{"compound": "amorphous HfO₂ surface with 6.7 OH per nm², after dissociative adsorption Mo(cht)(CO)₃ → Mo(cht)(CO)₂* + CO", "system": "reaction Mo(cht)(CO)2* + H2 → MoH(CO)2(cht·H)*, 1.19 nm² cell, gas at 10 Pa", "method": "transition-state theory on rev-vdW-DF2//r²SCAN+rVV10", "remark": "not checked against measurements; a barrierless path may exist; a lower path may exist; one patch of a glass that a learned potential made; the precursor's own reaction is doubtful; the product can fall back, so it assumes a further step that takes 1 s; the reference surface relaxed to a lower form; the saddle may be that of another motion; the surface rearranged as it relaxed", "log10 of the net rate per site in s⁻¹ at 150 °C, for this reaction in the absence of competing ones": -15.7, "log10 of the net rate per site in s⁻¹ at 250 °C, for this reaction in the absence of competing ones": -14.6, "log10 of the net rate per site in s⁻¹ at 350 °C, for this reaction in the absence of competing ones": -14.0, "log10 of the net rate per site in s⁻¹ at 450 °C, for this reaction in the absence of competing ones": -13.6}